{"formula": "1T-hafnium disulphide", "sg": "P-3m1, trigonal", "case": "germanium substitutional on hafnium (Ge_Hf)", "xc": "DD-RSH-CAM", "minimum Ge–S interatomic distance in charge state -2 [angstrom]": 2.54, "Ge off-site displacement, q = -2 [angstrom]": 0.01}
{"formula": "molybdenite (molybdenum(IV) sulfide)", "sg": "P6₃/mmc, hexagonal", "case": "germanium substitutional on molybdenum (Ge_Mo)", "xc": "DD-RSH-CAM", "minimum Ge–S interatomic distance in charge state -1 [angstrom]": 2.38, "Ge off-site displacement, q = -1 [angstrom]": 0.05}